crystal, symmetry, case, functional, surface energy γ [J m-2]
rock-salt lead telluride(001), Fm3̄m, d_slab = 13.1 Å, PET-OMat-S (machine-learned potential), 0.10